PBEsol + Boltzmann transport with a constant relaxation time run on Zr2Zn (I4/mmm), r2SCAN structure (remark: the same calculation in r2SCAN missed its lab check on Hall coefficients for a constant mean free path; the lattice has imaginary phonons at 295 K in one or more functionals) finished: ordinary low-field Hall coefficient RH for B ∥ a at 295 K (negative for electrons) = -1.18 ×10⁻¹⁰ m³/C, ordinary Hall coefficient R0 in the low-field limit (T = 295 K, H ∥ c, negative for electrons) = -1.90 ×10⁻¹⁰ m³/C, directionally averaged low-field Hall coefficient R0 at T = 295 K = -1.42 ×10⁻¹⁰ m³/C
transition-state theory on rev-vdW-DF2//r²SCAN+rVV10 run on hydroxylated bixbyite In2O3(111), with 3.4 bridging OH per nm², reaction O-InMe2* + H2O → O-InMe(OH)* + CH4 (co-reactant's ligand exchange; following O-H* + InMe3 → O-InMe2* + CH4; the grafted In is bonded to one O and one OH of the surface), 1.78 nm² cell (remark: r2SCAN+rVV10 missed its lab check on barriers; a higher saddle may lie on the way; the barrier may be largely the molecule's release from another site) finished: decadic logarithm of the rate per available site in 1/s, from the gas phase over the barrier, at 1 Torr and 200 °C = -2.4, decadic logarithm of the rate per available site in 1/s, from the gas phase over the barrier, at 1 Torr and 300 °C = -1.5, decadic logarithm of the rate per available site in 1/s, from the gas phase over the barrier, at 1 Torr and 400 °C = -0.9, lg(k/s⁻¹), adsorbed state → TS, at 100 °C = -4.3, lg(k/s⁻¹), adsorbed state → TS, at 200 °C = -0.5, lg(k/s⁻¹), adsorbed state → TS, at 300 °C = 1.9